Computed values

crystal & space group & system & method & result \\
\hline
MnP-type nickel monosilicide & - & -1% equibiaxial strain in (001) & DFT-r2SCAN & DOS near E_F (about ±0.2 eV) 0.246 states/eV per atom; E(ε) − E(0) 2.620 meV/atom; ⟨σ_∥⟩ (tension positive) -3.610 GPa \\
Au3Hg2 & C2/m & - & LDA (VWN) & DOS near E_F (about ±0.2 eV) 0.277 states/eV per atom \\
CaCdSn & P-62m & - & DFT-PBE & DOS near E_F (about ±0.2 eV) 0.121 states/eV per atom \\
tantalum(IV) sulfide & - & freestanding sheet, strained +0.75% along both in-plane axes & revPBE+SOC & DOS near E_F (about ±0.2 eV) 0.515 states/eV per atom \\
trigonal TaTi & P3m1 & under 1.5 GPa pressure & DFT-PBE & DOS near E_F (about ±0.2 eV) 1.412 states/eV per atom \\
orthorhombic ZnB₄In & Pmmm & - & DFT-PBE & DOS near E_F (about ±0.2 eV) 0.142 states/eV per atom \\
rhombohedral PtCu₂ & R32 & - & r2SCAN+rVV10 & DOS near E_F (about ±0.2 eV) 0.479 states/eV per atom \\
rhombohedral NiAgSbBr & R3m & under 4.5 GPa pressure & PW91 & DOS near E_F (about ±0.2 eV) 0.580 states/eV per atom; Fermi-surface average of v_F 3.758 10⁵ m/s \\